r²SCAN gives an O atom (bonded to 1 Ga and 2 Zn; 3.28 Å from the defect) at an O vacancy holding one H (charge +1; as H on metal; the missing O was bonded to 1 Ga and 3 Zn; nearest metals Zn at 1.9 Å, Zn at 1.9 Å, Ga at 2.0 Å, Zn at 2.4 Å and Zn at 3.7 Å) in Ga-Zn-O in the amorphous phase (Ga:Zn at. ratio 1:1) (remark: such values missed their lab check; a learned potential made the glass) a nuclear quadrupole coupling constant C_Q of ¹⁷O of 2.61 MHz and a quadrupole asymmetry parameter η of 0.79.
HSE06 on r2SCAN geometries predicts that an O atom (bonded to 3 In; 2.21 Å from the defect) at an O vacancy holding one H (charge +1; as H on metal; the missing O was bonded to 3 In; nearest metals In at 2.1 Å, In at 2.2 Å, In at 2.3 Å, In at 3.1 Å and In at 3.2 Å) in In₂O₃ in the amorphous state (remark: such values missed their lab check; a learned potential made the glass) has a nuclear quadrupole coupling constant C_Q of ¹⁷O of 5.09 MHz.
HSE06 on r2SCAN geometries predicts that an O atom (bonded to 4 In; 2.81 Å from the defect) at interstitial H (charge +1; as a hydroxyl; nearest metals In at 2.5 Å, In at 2.6 Å, Ga at 2.6 Å, In at 3.0 Å and In at 3.3 Å) in amorphous In-Ga oxide (In:Ga = 2:1) (remark: such values missed their lab check; a learned potential made the glass) has a nuclear quadrupole coupling constant C_Q of ¹⁷O of 2.49 MHz.
LAK on r2SCAN geometries predicts that an O atom (bonded to 2 In and 2 Ga; 3.30 Å from the defect) at an O vacancy with one H 2.3 Å away (charge +1; as H on metal; the missing O was bonded to 1 In, 1 Ga and 2 Zn; the metals nearest to the vacant site are Ga at 2.0 Å, Zn at 2.2 Å, Zn at 2.4 Å, In at 3.0 Å and Ga at 3.1 Å) in InGaZnO₄ in the amorphous state (remark: such values missed their lab check; a learned potential made the glass; the sign means little, as η is near 1) has a nuclear quadrupole coupling constant C_Q of ¹⁷O of 2.93 MHz.
HSE06 on r2SCAN geometries gives an O atom (bonded to 1 In and 2 Ga; 2.77 Å from the defect) at interstitial H (charge +1; as a hydroxyl; nearest metals Ga at 2.4 Å, Ga at 2.4 Å, Zn at 2.6 Å, Zn at 2.7 Å and In at 2.8 Å) in In-Ga-Zn oxide (amorphous, 1:2:1 metal atomic ratio) (remark: such values missed their lab check; a learned potential made the glass) a nuclear quadrupole coupling constant C_Q of ¹⁷O of 4.87 MHz.
LAK on r2SCAN geometries gives an O atom (bonded to 1 In and 2 Ga at 1.81 to 2.20 Å) in In-Ga-Zn oxide (amorphous, 2:1:1 metal atomic ratio) (defect-free, quenched sample 8) (remark: such values missed their lab check; a learned potential made the glass) a nuclear quadrupole coupling constant C_Q of ¹⁷O of -4.37 MHz.
r2SCAN with semicore states gives an O atom (bonded to 3 In and 1 Zn at 2.00 to 2.36 Å) in In-Zn-O in the amorphous phase (In:Zn at. ratio 1:3) (defect-free, quenched sample 7) (remark: such values missed their lab check; a learned potential made the glass) a nuclear quadrupole coupling constant C_Q of ¹⁷O of -2.13 MHz.
HSE06 on r2SCAN geometries gives an O atom (bonded to 1 In and 2 Ga; to 2 In and 1 Ga without the defect; 3.98 Å from the defect) at interstitial H (charge -1; as a hydroxyl; nearest metals Ga at 2.4 Å, In at 2.7 Å, In at 2.8 Å, Ga at 3.0 Å and Ga at 3.1 Å) in In-Ga-O in the amorphous phase (In:Ga at. ratio 1:1) (remark: such values missed their lab check; a learned potential made the glass; it may ionize in a larger cell; metals trap two of the electrons, and in HSE06 such forms are almost never as stable as charge +1) a nuclear quadrupole coupling constant C_Q of ¹⁷O of 4.72 MHz.
r²SCAN gives an O atom (bonded to 1 Ga and 3 Zn; 3.79 Å from the defect) at an O vacancy holding two H (charge 0; as two H on metals; the missing O was bonded to 1 Ga and 3 Zn; nearest metals Zn at 2.0 Å, Ga at 2.2 Å, Zn at 2.3 Å, Zn at 2.3 Å and Ga at 3.3 Å) in Ga-Zn-O in the amorphous phase (Ga:Zn at. ratio 1:2) (remark: such values missed their lab check; a learned potential made the glass) a nuclear quadrupole coupling constant C_Q of ¹⁷O of -2.64 MHz and a quadrupole asymmetry parameter η of 0.62.
LAK on r2SCAN geometries predicts that an O atom (bonded to 3 Ga; 1.66 Å from the defect) at an O vacancy with two H 4.0 and 5.8 Å away (charge +2; as one H on metal and a hydroxyl; the missing O was bonded to 3 Ga; the metals nearest to the vacant site are Ga at 2.1 Å, Ga at 2.2 Å, Ga at 2.6 Å, Ga at 2.8 Å and Ga at 3.0 Å) in In-Ga-O in the amorphous phase (In:Ga at. ratio 1:5) (remark: such values missed their lab check; a learned potential made the glass; includes a lasting rearrangement of the glass) has a nuclear quadrupole coupling constant C_Q of ¹⁷O of -3.43 MHz.
LAK on r2SCAN geometries predicts that an O atom (bonded to 2 In and 2 Ga; 2.72 Å from the defect) at an O vacancy holding one H (charge -1; as H on metal; the missing O was bonded to 2 In and 2 Ga; nearest metals Ga at 1.6 Å, Ga at 1.7 Å, In at 2.5 Å, In at 2.9 Å and In at 3.5 Å) in amorphous In-Ga-Zn oxide (In:Ga:Zn = 3:2:1) (remark: such values missed their lab check; a learned potential made the glass; metals trap two of the electrons, and in HSE06 such forms are almost never as stable as charge +1; includes a lasting rearrangement of the glass; the sign means little, as η is near 1) has a nuclear quadrupole coupling constant C_Q of ¹⁷O of -2.13 MHz.
LAK on r2SCAN geometries gives an O atom (bonded to 3 Ga at 1.81 to 2.08 Å) in In-Ga-Zn oxide (amorphous, 1:4:1 metal atomic ratio) (defect-free, quenched sample 6) (remark: such values missed their lab check; a learned potential made the glass) a nuclear quadrupole coupling constant C_Q of ¹⁷O of 4.65 MHz.
LAK on r2SCAN geometries gives an O atom (bonded to 1 In, 1 Ga and 2 Zn at 1.88 to 2.23 Å) in In-Ga-Zn oxide (amorphous, 5:1:6 metal atomic ratio) (defect-free, quenched sample 5) (remark: such values missed their lab check; a learned potential made the glass) a nuclear quadrupole coupling constant C_Q of ¹⁷O of 1.78 MHz.
r²SCAN gives an O atom (bonded to 2 Ga and 1 Zn; 3.01 Å from the defect) at an O vacancy (charge +2; the missing O was bonded to 2 Ga and 1 Zn; nearest metals Ga at 2.0 Å, Zn at 2.5 Å, Zn at 3.1 Å, Ga at 3.2 Å and Zn at 3.4 Å) in amorphous In-Ga-Zn oxide (In:Ga:Zn = 1:3:6) (remark: such values missed their lab check; a learned potential made the glass; includes a lasting rearrangement of the glass) a nuclear quadrupole coupling constant C_Q of ¹⁷O of 4.31 MHz and a quadrupole asymmetry parameter η of 0.72.
HSE06 on r2SCAN geometries gives an O atom (bonded to 1 Ga and 3 Zn; 2.79 Å from the defect) at an O vacancy (charge 0; the missing O was bonded to 4 Zn; nearest metals Zn at 1.5 Å, Zn at 1.7 Å, Zn at 2.4 Å, Zn at 2.9 Å and Zn at 3.0 Å) in Ga-Zn-O in the amorphous phase (Ga:Zn at. ratio 1:5) (remark: such values missed their lab check; a learned potential made the glass; includes a lasting rearrangement of the glass) a nuclear quadrupole coupling constant C_Q of ¹⁷O of -1.66 MHz.
HSE06 on r2SCAN geometries predicts that an O atom (bonded to 3 In and 1 Zn; 3.21 Å from the defect) at an O vacancy (charge +2; the missing O was bonded to 3 In and 1 Zn; nearest metals In at 2.3 Å, In at 2.5 Å, In at 2.6 Å, In at 2.8 Å and Zn at 2.9 Å) in In-Zn-O in the amorphous phase (In:Zn at. ratio 2:1) (remark: such values missed their lab check; a learned potential made the glass; includes a lasting rearrangement of the glass; the sign means little, as η is near 1) has a nuclear quadrupole coupling constant C_Q of ¹⁷O of -2.99 MHz.
r²SCAN gives an O atom (bonded to 2 In, 1 Ga and 1 Zn; to 3 In and 1 Zn without the defect; 1.91 Å from the defect) at an O vacancy (charge +2; the missing O was bonded to 1 In, 1 Ga and 1 Zn; nearest metals Ga at 1.8 Å, Zn at 2.1 Å, In at 2.4 Å, Zn at 3.3 Å and In at 3.4 Å) in In-Ga-Zn oxide (amorphous, 5:1:3 metal atomic ratio) (remark: such values missed their lab check; a learned potential made the glass) a nuclear quadrupole coupling constant C_Q of ¹⁷O of 2.37 MHz and a quadrupole asymmetry parameter η of 0.88.
LAK on r2SCAN geometries predicts that an O atom (bonded to 1 In, 1 Ga and 1 Zn; 3.01 Å from the defect) at an O vacancy holding one H (charge +1; as H on metal; the missing O was bonded to 1 Ga and 2 Zn; nearest metals Ga at 1.8 Å, Zn at 1.9 Å, Zn at 2.1 Å, Zn at 2.9 Å and Ga at 3.3 Å) in In-Ga-Zn oxide (amorphous, 2:1:3 metal atomic ratio) (remark: such values missed their lab check; a learned potential made the glass) has a nuclear quadrupole coupling constant C_Q of ¹⁷O of 2.85 MHz.
HSE06 on r2SCAN geometries gives an O atom (bonded to 1 In and 3 Zn; 3.43 Å from the defect) at an O vacancy with one H 2.4 Å away (charge -1; as H on metal; the missing O was bonded to 2 In and 2 Zn; the metals nearest to the vacant site are In at 1.8 Å, Zn at 2.2 Å, In at 2.4 Å, Zn at 2.4 Å and Zn at 3.5 Å) in In-Zn-O in the amorphous phase (In:Zn at. ratio 1:2) (remark: such values missed their lab check; a learned potential made the glass; it may ionize in a larger cell; metals trap two of the electrons, and in HSE06 such forms are almost never as stable as charge +1) a nuclear quadrupole coupling constant C_Q of ¹⁷O of 1.99 MHz.
LAK on r2SCAN geometries gives an O atom (bonded to 3 Zn at 1.86 to 1.90 Å) in Ga-Zn-O in the amorphous phase (Ga:Zn at. ratio 2:1) (defect-free, quenched sample 3) (remark: such values missed their lab check; a learned potential made the glass) a nuclear quadrupole coupling constant C_Q of ¹⁷O of 5.14 MHz.
LAK on r2SCAN geometries predicts that an O atom (bonded to 3 Ga; 2.71 Å from the defect) at an O vacancy holding two H (charge +2; as one H on metal and a hydroxyl; the missing O was bonded to 2 Ga and 1 Zn; nearest metals Ga at 1.8 Å, Ga at 2.1 Å, Zn at 2.5 Å, Ga at 2.9 Å and Ga at 3.1 Å) in amorphous Ga-Zn oxide (Ga:Zn = 5:1) (remark: such values missed their lab check; a learned potential made the glass) has a nuclear quadrupole coupling constant C_Q of ¹⁷O of 5.44 MHz.
r²SCAN predicts that an O atom (bonded to 1 In and 2 Ga; 3.04 Å from the defect) at an O vacancy holding one H (charge +1; as H on metal; the missing O was bonded to 2 In and 1 Ga; nearest metals Ga at 1.9 Å, In at 2.7 Å, Ga at 3.0 Å, Ga at 3.2 Å and In at 3.2 Å) in In-Ga-O in the amorphous phase (In:Ga at. ratio 1:2) (remark: such values missed their lab check; a learned potential made the glass) has a nuclear quadrupole coupling constant C_Q of ¹⁷O of 5.77 MHz and a quadrupole asymmetry parameter η of 0.25.
r²SCAN predicts that an O atom (bonded to 4 Zn; 3.22 Å from the defect) at interstitial H (charge -1; as H on metal; nearest metals In at 1.8 Å, Zn at 2.7 Å, In at 2.8 Å, Zn at 2.9 Å and Zn at 2.9 Å) in In-Zn-O in the amorphous phase (In:Zn at. ratio 1:5) (remark: such values missed their lab check; a learned potential made the glass; usually not the lowest form at this charge; includes a lasting rearrangement of the glass) has a nuclear quadrupole coupling constant C_Q of ¹⁷O of 0.69 MHz and a quadrupole asymmetry parameter η of 0.79.
r2SCAN with semicore states gives an O atom (bonded to 3 In and 1 Zn at 2.00 to 2.28 Å) in amorphous In-Ga-Zn oxide (In:Ga:Zn = 3:1:1) (defect-free, quenched sample 5) (remark: such values missed their lab check; a learned potential made the glass) a nuclear quadrupole coupling constant C_Q of ¹⁷O of -1.42 MHz.